{"formula": "HgPuV2O8", "sg": "C2/m", "xc": "r2SCAN", "E_above_hull [meV per atom]": 24, "cohesive energy of the solid [eV/atom]": 5.39, "mass density [g/cc]": 5.53, "energy of formation including the spin-orbit interaction [eV/atom]": -2.423}
{"formula": "RbCu2H3Se2O10", "sg": "C2/m", "xc": "r2SCAN+U", "4p-projected electron count per Se site in the occupied bands": 1.4, "band center ε_4p − E_VBM of occupied Se states [eV]": -5.66, "2p-projected electron count per O site in the occupied bands": 5.0, "band center ε_2p − E_VBM of occupied O states [eV]": -2.94}
{"formula": "C10H16Cl4N6Pd", "sg": "P-1", "xc": "r2SCAN+rVV10", "bulk/shear modulus ratio": 3.26, "longitudinal elastic wave velocity (v_l) [km s⁻¹]": 3.42, "transverse speed of sound [km s⁻¹]": 1.60, "mean acoustic wave velocity [km s⁻¹]": 1.80, "Θ_D [K]": 244, "minimum phonon thermal conductivity [W/mK]": 0.76}
{"formula": "Rb3TaH8", "sg": "C2/c", "xc": "HSE06", "calculated direct band gap [eV]": 3.67, "calculated band gap in the presence of spin-orbit coupling [eV]": 3.64, "calculated direct gap E_g,dir with spin-orbit coupling included [eV]": 3.64}
{"formula": "La6RuZn5", "sg": "Immm", "xc": "r2SCAN", "3d-projected electron count per Zn site in the occupied bands": 9.9, "E_F-referenced center of mass of the occupied Zn 3d partial DOS [eV]": -7.20}
{"formula": "Zr4Zn2N", "sg": "Fd-3m", "xc": "r2SCAN", "first-neighbor distance r(Zr–N) [Å]": 2.31, "first-neighbor distance r(Zr–Zn) [Å]": 2.73}
{"formula": "SrWON2", "sg": "Pmc21", "xc": "r2SCAN", "mean atomic volume [Å³/atom]": 13.0}
{"formula": "Rb3Th2PuSe6", "sg": "C2/m", "xc": "r2SCAN+rVV10", "heat of formation [eV/atom]": -1.81}